DFT results

crystal & space group & system & functional & remark & result \\
\hline
tetragonal AsBaLi$_{2}$P & I4mm & - & DFT (PBEsol) & without LO-TO splitting & highest optical phonon frequency at Γ 385 cm⁻¹ \\
monoclinic Ge$_{2}$S$_{3}$SbScSe$_{2}$ & Cm & - & PET-OMat-S (machine-learned potential) & - & V/N 24.6 Å³ per atom \\
trigonal BiFS & P3m1 & - & r2SCAN+rVV10 & - & V/N 20.0 Å³ per atom \\
cubic AlAuZr & F$\bar{4}$3m & - & DFT-LDA & - & minimum optical phonon frequency ω$_{min}$ at the Γ point (imaginary modes negative) 200.7 cm⁻¹ \\
trigonal PbS$_{2}$Sn & P$\bar{3}$m1 & - & hybrid DFT (HSE06) & - & density of states within about 0.4 eV of the Fermi energy 0.046 states/eV per atom; maximum zone-centre vibrational frequency of the computational cell 236.2 cm⁻¹ \\
Ti2HfNbRu4 & P4/mmm & - & DFT (PBEsol) & - & second-order elastic constant C$_{33}$ 396.1 GPa; second-order elastic constant C$_{44}$ 86.45 GPa; ν$_{VRH}$ 0.313; longitudinal wave speed c$_{L}$ in a polycrystal 5.866 km s⁻¹; transverse wave speed c$_{T}$ in a polycrystalline solid 3.062 km s⁻¹; θ$_{D}$ from elastic constants 412.8 K \\
tetragonal CuFSrTe & P4/nmm & +2.4% [100] uniaxial strain & DFT (PBEsol) & - & calculated E$_{gap}$ 1.24 eV \\
trigonal O$_{6}$Sn$_{2}$Zr & P$\bar{3}$1m & - & DFT-LDA & without LO-TO splitting & highest optical phonon frequency at Γ 715 cm⁻¹ \\
ZrPtPdMg & F-43m & - & DFT (r2SCAN) & - & formation enthalpy -0.90 eV atom⁻¹ \\
monoclinic AtBiS & P2$_{1}$/m & +4.5% [100] uniaxial strain & HSE06+D3(BJ) & - & calculated E$_{gap}$ 1.88 eV \\
tetragonal In$_{5}$NSb$_{4}$ & I$\bar{4}$ & - & DFT (r2SCAN) & - & V/N 30.0 Å³ per atom \\
tetragonal AgCaO$_{4}$Sb & I$\bar{4}$ & - & vdW-DF-cx & doubtful: it relaxed to a cell whose proportions differ from the given one's by over 8% & V/N 18.5 Å³ per atom \\
tetragonal CuLaO & P4/nmm & - & SevenNet-0 (machine-learned potential) & without LO-TO splitting & highest optical phonon frequency at Γ 411 cm⁻¹ \\
trigonal Br$_{6}$VZr & P$\bar{3}$1m & - & vdW-DF2 & - & net spin moment 0.00 μB per atom \\
tetragonal GeO$_{8}$Sn$_{3}$ & P$\bar{4}$m2 & under 2.5 GPa pressure & hybrid DFT (HSE06) & - & calculated E$_{gap}$ 2.96 eV \\
SnGe12Si3 & P3m1 & - & GFN1-xTB (tight binding) & without LO-TO splitting & highest optical phonon frequency at Γ 316 cm⁻¹ \\